DFT results

According to LAK on r²SCAN geometries, a Zn atom (neighbours O at 1.93, 2.02, 2.02 and 2.27 Å; H at 1.88 Å; nearest metal Zn at 2.96 Å; 1.88 Å from the defect) at an O vacancy with one H 2.3 Å away (charge 0; as H on metal; the missing O was bonded to 1 Ga and 2 Zn; the metals nearest to the vacant site are Ga at 1.6 Å, Zn at 2.0 Å, Zn at 2.7 Å, Ga at 3.0 Å and Ga at 3.7 Å) in low-density a-InGaZnO<sub>4</sub> (ρ = 5.53 g/cm³) (remark: a learned potential made the glass; the structure isn't a minimum in HSE06; it may ionize in a larger cell; this form is never the stable one in HSE06) has an integrated s spin density within the atom's PAW sphere of 0.004 electrons, a n<sub>p</sub>↑ − n<sub>p</sub>↓ within the atomic PAW sphere of 0.009 electrons and an on-site d spin population (PAW sphere) of 0.012 electrons.